formula	symmetry	case	theory	remark	result
IrCuAl6	P-6m2	under 6 GPa pressure	optB88-vdW	-	N(E) within ~0.2 eV of EF 0.315 states/eV per atom
Cu2PdSn	P21/m	-	r2SCAN	-	N(E) within ~0.2 eV of EF 0.340 states/eV per atom
YAg3B	Pm-3m	-	PBEsol	-	N(E) within ~0.2 eV of EF 0.397 states/eV per atom
Nb3W2Mo	P3m1	+0.8% uniaxial strain along [11-20]	PBE	-	N(E) within ~0.2 eV of EF 0.656 states/eV per atom; strain-induced change in total energy 0.630 meV atom⁻¹; applied uniaxial stress (σ > 0 for tension) 1.540 GPa
Cd2SSe	R-3m	under 2 GPa pressure	WC	doubtful	N(E) within ~0.2 eV of EF 0.129 states/eV per atom
Pb5C4Ge	Imm2	-	LDA	-	N(E) within ~0.2 eV of EF 0.078 states/eV per atom
Mn2SbPb	P-6m2	-	MS2	-	N(E) within ~0.2 eV of EF 0.423 states/eV per atom; avg. Fermi velocity vF 6.082 10⁵ m/s; spin polarization near EF 2.27 %; largest atomic spin magnetic moment 3.528 μ_B
PdPt3	Pm-3m	-	WC	-	N(E) within ~0.2 eV of EF 1.732 states/eV per atom; avg. Fermi velocity vF 3.230 10⁵ m/s
L12 TaCo3	-	-	PBEsol	-	N(E) within ~0.2 eV of EF 0.969 states/eV per atom; avg. Fermi velocity vF 2.552 10⁵ m/s; Voigt–Reuss–Hill shear modulus 151.4 GPa; isotropic Young's modulus in the Voigt–Reuss–Hill (VRH) scheme 383.5 GPa; C11 415.4 GPa; C12 202.7 GPa
In6GeS	P-6m2	-	PBE	-	N(E) within ~0.2 eV of EF 0.439 states/eV per atom
CdPbO2	P4/mmm	same cell size and shape as CdHgO2	WC	-	N(E) within ~0.2 eV of EF 0.108 states/eV per atom
LaO	Fm-3m	-	r2SCAN	-	N(E) within ~0.2 eV of EF 0.490 states/eV per atom; avg. Fermi velocity vF 7.216 10⁵ m/s; Voigt–Reuss–Hill shear modulus 68.22 GPa; isotropic Young's modulus in the Voigt–Reuss–Hill (VRH) scheme 175.2 GPa; C11 265.9 GPa; C12 69.89 GPa